First-principles data

| formula | system | method | remark | spin density integrated over the atom's Voronoi cell [electrons] | local s-channel spin population (PAW-sphere projection) [electrons] | d-projected spin magnetization within the atom's PAW sphere [electrons] |
|---|---|---|---|---|---|---|
| 4H-carborundum | Re_Si, 4H polytype, charge 0, spin 1/2, on the hexagonal site of Si, about Cs symmetry, nucleus: Re with 4 C at 2.00 to 2.01 Å, part of the defect and with the most spin | hybrid DFT (HSE06) | a mean over unlike nuclei or directions | 0.738 | 0.010 | 0.738 |